Computed values

## β-SiC, Mo in an interstitial position
G0W0 from r2SCAN + r2SCAN relaxation energies results
remark: a lower state may be missing; less sure for a partly filled d or f shell; not converged with the cell's size; not checked against measurements
ε(2+/1+) − E_v: 1.08 eV
ε(1+/0) − E_v: 1.86 eV

## trigonal YOF, Si in an interstitial position
G0W0 from r2SCAN + r2SCAN relaxation energies results
remark: a lower state may be missing; the guest may have taken a host atom's site; an unsure finite-size correction; the host's gap may be too narrow; not converged with the cell's size; not checked against measurements
ε(4+/2+) − E_v: 4.07 eV

## BN in F-43m, Cu on B's site, in its lowest form at each charge
DD-r2SCAN results
remark: not checked against measurements
ε(0/1−) − E_v: 2.26 eV
pressure derivative of the (0/-1) level position above the valence-band maximum: 5 meV/GPa
pressure coefficient of the (0/-1) transition level relative to the conduction band, as depth below the CBM: -1 meV/GPa

## tetragonal MgF2, Sc replacing Mg
DD-RSH-CAM results
remark: less sure for a partly filled d or f shell; a charge may not be stable; the host's gap may be too wide; this method missed its lab check
ε(0/1−) − E_v: 14.17 eV
E_c − ε(0/1−): 0.03 eV

## ScAl7N8 in Cm, Ru on Sc's site, an ordered alloy
DD-RSH-CAM results
remark: less sure for a partly filled d or f shell
ε(0/1−) − E_v: 3.92 eV
E_c − ε(0/1−): 2.10 eV
ε(1−/2−) − E_v: 5.05 eV
E_c − ε(1−/2−): 0.97 eV

## alpha-quartz SiO2, P replacing O
r2SCAN with HSE06 band edges results
remark: an unsure finite-size correction; the host's gap may be too narrow; this method missed its lab check
ε(3+/2+) − E_v: 0.96 eV
E_c − ε(3+/2+): 6.83 eV

## Ge-I, Mn in an interstitial position
r2SCAN with HSE06 band edges results
remark: an unsure finite-size correction; a lower state may be missing; spin-orbit coupling matters here, and is left out; less sure for a partly filled d or f shell; this method missed its lab check
ε(1+/0) − E_v: 0.71 eV
E_c − ε(1+/0): 0.04 eV

## Se_i within the layer of freestanding monolayer WSe2 (2H phase) under a biaxial tensile strain of 4%
DFT-HSE06 results
remark: the same atoms are lower as another defect; such values missed their lab check
ε(1+/0) − E_v: 0.43 eV
E_c − ε(1+/0): 1.06 eV
charge-state transition energy E(+1/0) on the absolute vacuum scale: -5.16 eV
ε(0/1−) − E_v: 1.58 eV
E_c − ε(0/1−): -0.09 eV
charge-state transition energy E(0/-1) on the absolute vacuum scale: -4.01 eV